First-principles data

At the transition-state theory on r2SCAN+rVV10 level, the etch step (*O)2(*SiCl)SiCl + HCl(g) → (*O)2SiCl2 + *SiHCl (HCl breaking the Si-Si dimer bond; O inserted in two of its back bonds) on mono-Cl-terminated Si(100)-(2×1) (one Cl bonded to each dimer atom) (1.18 nm² cell) (remark: this method missed its lab check on barriers) shows a lg(r/s⁻¹) per free surface site at 25 °C, starting from the gas at a pressure of 1 Torr of -24.1, a lg(r/s⁻¹) per free surface site at 250 °C, starting from the gas at a pressure of 1 Torr of -12.6, a lg(r/s⁻¹) per free surface site at 600 °C, starting from the gas at a pressure of 1 Torr of -6.3 and a log10 of the rate coefficient in s⁻¹ for crossing the activation barrier from the adsorbed state, 25 °C of -17.4.
According to transition-state theory on r2SCAN+rVV10, the etch step (*O)3SiF + HCOOH(g) → (*O)2SiF(OCHO) + *OH (HCOOH breaking the Si-O back bond) on α-cristobalite SiO2(101) with 4.9 single silanols per nm² (1.63 nm² cell) (remark: this method missed its lab check on barriers) has a log10 of the rate of passage through the TS in s⁻¹ per free site from the gas-phase reactant at 1 Torr and 25 °C of -10.8, a log10 of the rate of passage through the TS in s⁻¹ per free site from the gas-phase reactant at 1 Torr and 250 °C of -5.6, a log10 of the rate of passage through the TS in s⁻¹ per free site from the gas-phase reactant at 1 Torr and 600 °C of -2.7, a log₁₀[k(25 °C)/s⁻¹] for reaction from the adsorbed complex of -10.4, a log₁₀[k(250 °C)/s⁻¹] for reaction from the adsorbed complex of -0.6 and a log₁₀[k(600 °C)/s⁻¹] for reaction from the adsorbed complex of 4.6.